Calculated properties

At the r2SCAN meta-GGA level, Fe4RuSi5 (P4/mmm) shows a mass density of 7.25 g/cm³, a cohesion energy of 5.14 eV per atom and a DOS at the Fermi level of 0.16 per eV per atom. According to HSE06 hybrid DFT, Al1 O4 W1 (C2/m, No. 12) has a calculated smallest direct gap of 2.39 eV and a calculated E_gap with SO coupling of 2.32 eV. At the r2SCAN meta-GGA level, La3 O6 Y1 (R-3, No. 148) shows a shear elastic modulus of 46 GPa and a modulus of elasticity in tension of 122 GPa. According to r2SCAN meta-GGA, O9 Rb4 Re2 (P1, No. 1) has an ion-clamped dielectric constant of 2.59, a lowest optical phonon frequency at Γ of 40 1/cm and a highest phonon frequency at Γ with the non-analytical term correction of 926 1/cm. According to r2SCAN meta-GGA, Au3 Pd2 (Cmcm, No. 63) has a shear elastic modulus of 40 GPa and a modulus of elasticity in tension of 111 GPa. According to optB86b-vdW, As1 Pb2 Si1 (R-3m, No. 166) has a mass density of 7.79 g/cm³ and a DOS at the Fermi level of 0.444 per eV per atom. According to HSE06 hybrid DFT, ilmenite magnesium titanium trioxide has a calculated energy band gap of 5.31 eV. Measurements on it find a band gap of 3.7 eV (geikielite). At the r2SCAN meta-GGA level, AsSe2 (P-3m1) shows a principal plasma energy ratio ħω_p,mid/ħω_p,max of 1, a solar absorptance αs (flat surface) of 54 %, a visible light transmission (VLT) at 10 nm film thickness of 43 %, a plasmonic figure of merit −ε′/ε″ at 633 nm of 0.00, a R(633 nm) of 32 % and a difference in reflectivity between polarization directions at a wavelength of 633 nm of 0 points. At the r2SCAN meta-GGA level, Ba1 N2 Zn2 (I4_1/amd, No. 141) shows a shear elastic modulus of 26 GPa and a modulus of elasticity in tension of 69 GPa. At the r2SCAN+rVV10 level, Bi2 Mg2 Pb1 (P-3m1, No. 164) shows a net spin moment of 0.00 μ_B/atom. At the r2SCAN meta-GGA level, Cu3 Mg2 O6 Sb1 (R-3c, No. 167) shows a κ_lat along the a axis at room temperature from the phonon Boltzmann equation in r2SCAN of 14.37 W/m-K, a lattice thermal cond. κ_latt ∥ b (T = 300 K, r2SCAN, Boltzmann eq.) of 14.37 W/m-K, a lattice thermal conductivity along the c axis at room temperature (BTE, r2SCAN) of 17.67 W/m-K, a phonon mean free path at which the normalized cumulative κL reaches 0.5 (BTE with r2SCAN, T = 300 K) of 75.7 nm, a directionally averaged lattice thermal conductivity κl at room temperature for a monoisotopic composition (Peierls–Boltzmann equation, r2SCAN) of 15.79 W/m-K and a proportion of heat-carrying phonon scattering due to four-phonon interactions in an r2SCAN BTE calculation at room temperature of 13.5 %. According to phonons alone in PBEsol, with the spins held in order, at 300 K, Mn3Co4Ge (I4/mmm) has a phonon-limited electron mean free path at room temperature of 6.9 nm and an intrinsic (phonon-limited) resistivity ρ at room temperature of 45.10 μΩ·cm. According to r2SCAN+U, Reuss's bound at 300 K, Mg1 O6 Te1 Ti1 (P4_2nm, No. 102) has a KR (300 K, r2SCAN+U) of 175.3 GPa. At the derived from AMSET without the carriers' screening of phonons (r2SCAN's bands fitted to HSE06's, with spin-orbit coupling), and from the phonons' Boltzmann equation (r2SCAN+rVV10) level, KTlIn2Te4 (I422) (temperature: 300) shows a maximum n-type thermoelectric figure of merit at 600 K (κL scaled from 300 K) of 1.09. According to r2SCAN meta-GGA, Ho1 Mn9 Sc2 (R-3m, No. 166) (remark: 4f moments left out) has a largest local moment of 3.61 Bohr magnetons, a μ_0M_s of 0.00 T and a modulus of the electron spin polarization P(EF) of 0.00 %. According to r2SCAN meta-GGA, Cd1 Cs2 Ga1 Te4 Tl1 (P2_12_12_1, No. 19) (temperature: 300) has a lattice thermal conductivity along the most conductive direction at room temperature (BTE, r2SCAN) of 0.25 W/m-K, a directionally averaged lattice thermal conductivity κl at room temperature for a monoisotopic composition (Peierls–Boltzmann equation, r2SCAN) of 0.19 W/m-K, a proportion of heat-carrying phonon scattering due to four-phonon interactions in an r2SCAN BTE calculation at room temperature of 14.1 %, a phonon mean free path at which the normalized cumulative κL reaches 0.5 (BTE with r2SCAN, T = 300 K) of 11.9 nm, a κ_lat along the a axis at room temperature from the phonon Boltzmann equation in r2SCAN of 0.16 W/m-K and a lattice thermal cond. κ_latt ∥ b (T = 300 K, r2SCAN, Boltzmann eq.) of 0.25 W/m-K. According to r2SCAN, quasi-harmonic to first order, Rb3KLi2Fe2F12 (R3m) has a mean linear thermal expansion coefficient at room temperature from r2SCAN of 35.4 10⁻⁶/K, an average Grüneisen parameter at room temperature (r2SCAN) of 1.78 and an αV BT (300 K, r²SCAN) of 4.59 MPa/K. At the r2SCAN meta-GGA level, Ag1 Ba4 Ca2 Hf8 La1 O24 (Pm, No. 6) shows a shear elastic modulus of 88 GPa and a modulus of elasticity in tension of 224 GPa. At the r2SCAN+rVV10 level, the (114) surface plane of Ag2 As1 Cu1 Se4 (I-4, No. 82) shows an E_surf of 0.45 J/m^2. According to HSE06 hybrid DFT, Cu1 Ga1 Ge1 P4 Si1 (I-4, No. 82) has a calculated smallest direct gap of 1.72 eV, a calculated E_gap with SO coupling of 1.53 eV, a mass density of 3.92 g/cm³ and an energy above the lowest-energy combination of other phases of 2 meV atom⁻¹. At the r2SCAN meta-GGA level, BaSr2SbN (P63/mmc) shows a net spin moment of 0.00 μ_B/atom. According to DFT (PBEsol), Ta7 Ti1 (R-3m, No. 166) has a calculated energy band gap of 0.00 eV. At the r2SCAN meta-GGA level, the (111) surface of WOs2Al3Ge2 (P4/mmm) shows an E_surf of 2.03 J/m^2. At the r2SCAN meta-GGA level, Ba2 Hf1 O6 Ti1 (Fm-3m, No. 225) shows an E_f of -3.53 eV per atom.